| compound | symmetry | case | method | remark | result |
|---|---|---|---|---|---|
| La₂ThC₂ | P-3m1 | - | r²SCAN+rVV10 | - | net magnetization 0.0 μB per atom |
| Rb₄HfO₄ | P-42₁c | point defect Hᵢ | the study of a defect (r²SCAN, against HSE06's band edges) | - | defect formation energy at mid-gap under the most favorable growth conditions 0.46 eV |
| BaGaSiH (0001) surface | P3m1 | - | r²SCAN+rVV10 | may be polar | surface energy 0.9 J/m2 |
| BaSm₂PtO₅ | P4/mbm | - | r2SCAN | 4f moments left out | net magnetization 0.0 μB per atom |
| orthorhombic perovskite SmRhO₃ | - | point defect Hᵢ | the study of a defect (r²SCAN, against HSE06's band edges) | - | formation energy of H_i⁺ at the VBM -0.09 eV; defect formation energy at mid-gap under the most favorable growth conditions 1.28 eV |
| PbV₂O₇ | R-3 | - | r²SCAN+rVV10 | - | density 4.12 g/cm^3; cohesive energy E_c 5.33 eV atom⁻¹ |
| InAs under +2% strain | - | - | VASP (HSE06, coarse mesh) | - | radiative B coefficient 0.416 10⁻¹⁰ cm³/s; log10 of the direct Auger recombination coefficient for holes -25.94 cm⁶/s; intervalley separation from Γ to the lowest X or L valley 1.20 eV |
| HgSeSO₇ | Pc | - | HSE06+D3 | - | net magnetization 0.0 μB per atom |